Sn2Se3S (R-3m) by r2SCAN (remark: doubtful) → orientationally averaged effective hole mass (harmonic average) 0.704 m_0
rhombohedral Ca2F3Cl (R3m, #160) by r2SCAN → orientationally averaged effective hole mass (harmonic average) 1.949 m_0
wurtzite AlSb (P63mc), +2.25% biaxial strain in the (0001) plane by optB88-vdW → orientationally averaged effective hole mass (harmonic average) 0.168 m_0, strain energy per atom 10.49 meV/atom, average in-plane stress (tensile positive) 2.385 GPa [measured: unstrained AlSb (F-43m): hole mass = 0.4 m_e (mean value)]
HgBe3S2Se2 (Pmm2), +2% biaxial strain in the (010) plane by r²SCAN+SOC (remark: doubtful) → orientationally averaged effective hole mass (harmonic average) 0.689 m_0
Li2TaNbO6 (R3), +1% biaxial strain in the (0001) plane by PBEsol → orientationally averaged effective hole mass (harmonic average) 2.093 m_0, strain energy per atom 1.138 meV/atom, average in-plane stress (tensile positive) 2.198 GPa
tetragonal LiGaO2 (P4/mmm, #123), +1.6% [001] uniaxial strain by LDA → orientationally averaged effective hole mass (harmonic average) 1.129 m_0, strain energy per atom 3.240 meV/atom, uniaxial stress (+ tensile, − compressive) 8.191 GPa
monoclinic W4SSe6Te (Cm, #8), ε_biax = -1.5% in the (100) plane by rev-vdW-DF2 → orientationally averaged effective hole mass (harmonic average) 1.155 m_0, strain energy per atom 6.745 meV/atom, average in-plane stress (tensile positive) -3.453 GPa
rhombohedral PbZnTe2 (R3m, #160) by PBE → orientationally averaged effective hole mass (harmonic average) 0.426 m_0
rhombohedral KLiTa2O6 (R32, #155) by TPSS → orientationally averaged effective hole mass (harmonic average) 1.952 m_0
trigonal Mg3STe2 (P3m1, #156) by PBEsol → orientationally averaged effective hole mass (harmonic average) 0.440 m_0, Voigt–Reuss–Hill shear modulus 12.91 GPa, VRH-averaged elastic modulus E 35.03 GPa, single-crystal elastic constant C11 61.51 GPa, single-crystal elastic constant C12 30.73 GPa
orthorhombic ZrO2 (Pnma, #62) by GLLB-SC (remark: doubtful) → orientationally averaged effective hole mass (harmonic average) 1.272 m_0
ZnPb3O4 (P4mm), +0.5% uniaxial strain along [100] by revPBE+D3(BJ) → orientationally averaged effective hole mass (harmonic average) 2.375 m_0, strain energy per atom -0.026 meV/atom, uniaxial stress (+ tensile, − compressive) -0.066 GPa
α-LiH2N (I-4) by r2SCAN → orientationally averaged effective hole mass (harmonic average) 4.126 m_0
rhombohedral Al5P2As3 (R3m, #160), ε_biax = -1% in the (0001) plane by r2SCAN → orientationally averaged effective hole mass (harmonic average) 0.322 m_0
rock salt LiCl (Fm-3m, #225), under 6 GPa by revPBE+D3(BJ) → orientationally averaged effective hole mass (harmonic average) 1.145 m_0
alpha-Zn3P2, ε_biax = -1.6% in the (001) plane by PBE → orientationally averaged effective hole mass (harmonic average) 0.195 m_0, strain energy per atom 3.408 meV/atom, average in-plane stress (tensile positive) -1.726 GPa
Mg2SnSiN4 (C2), at 8 GPa by PBE (remark: doubtful) → orientationally averaged effective hole mass (harmonic average) 3.889 m_0
beta-NaFeO2-type MgSiN2, ε_biax = -0.8% in the (001) plane by PBEsol+D3 → orientationally averaged effective hole mass (harmonic average) 1.422 m_0
tetragonal BaGa2ZrO6 (P4/mmm, #123), in the unit cell of BaAl2ZrO6 by PBEsol → orientationally averaged effective hole mass (harmonic average) 1.041 m_0
wurtzite CdS by PBE+D4 → orientationally averaged effective hole mass (harmonic average) 0.339 m_0 [measured: hole mass = 0.8 m_e (300 K)]
tetragonal RbInS2 (I-42d, #122), under 4.5 GPa by PBE → orientationally averaged effective hole mass (harmonic average) 0.598 m_0
cubic In6AsPO8 (P23, #195) by PBEsol (remark: doubtful: the gap is so narrow that the bands may be inverted) → orientationally averaged effective hole mass (harmonic average) 0.208 m_0
rhombohedral Sc2BiAlO6 (R3, #146) by revPBE → orientationally averaged effective hole mass (harmonic average) 2.937 m_0
Sr2Hf2O5Te (I422), at 4 GPa by PBEsol → orientationally averaged effective hole mass (harmonic average) 0.333 m_0
YIn4N5 (I4/m) by mBJ → orientationally averaged effective hole mass (harmonic average) 0.654 m_0
YLuO3 (P3m1), +1.5% biaxial strain in the (0001) plane by PBEsol → orientationally averaged effective hole mass (harmonic average) 0.868 m_0
YSc2InN4 (P2/m), -0.5% uniaxial strain along [001] by r2SCAN → orientationally averaged effective hole mass (harmonic average) 0.430 m_0, strain energy per atom 0.344 meV/atom, uniaxial stress (+ tensile, − compressive) -1.628 GPa
zinc-blende GaSb (F-43m), at 3 GPa by PBEsol → orientationally averaged effective hole mass (harmonic average) 0.055 m_0 [measured: GaSb (cubic, F-43m) at ambient pressure: hole mass = 0.4 m_e]
rock salt CaS, ε_biax = -0.75% in the (001) plane by PBE+D3 → orientationally averaged effective hole mass (harmonic average) 0.490 m_0, strain energy per atom 1.204 meV/atom, average in-plane stress (tensile positive) -1.144 GPa
rhombohedral TiFeI6 (R3, #146) by LDA+U → orientationally averaged effective hole mass (harmonic average) 0.504 m_0, highest spin magnetic moment among all atomic sites 3.639 μ_B
trigonal NaAgCl2 (P-3m1, #164), ε_biax = -0.75% in the (0001) plane by LDA → orientationally averaged effective hole mass (harmonic average) 1.216 m_0, strain energy per atom 0.130 meV/atom, average in-plane stress (tensile positive) -0.240 GPa
monoclinic Sc3SbSeTe5 (Cm, #8) by PBEsol → orientationally averaged effective hole mass (harmonic average) 0.347 m_0